1. Sn₃Au₂ [P6₃/mmc, #194]: r²SCAN+rVV10 (remark: doubtful: it includes the strain energy of another functional's geometry) formation energy -0.1 eV/atom
2. Ru3Ir3Co [R3m]: DFT-PBEsol formation energy 0.0 eV/atom
3. RbSr2BiO5 [Immm]: r²SCAN+D3(BJ) formation energy -2.2 eV/atom
4. L12 Fe3Pt [Pm-3m]: DFT-HSE06 (remark: doubtful: it includes the strain energy of another functional's geometry) formation energy -0.3 eV/atom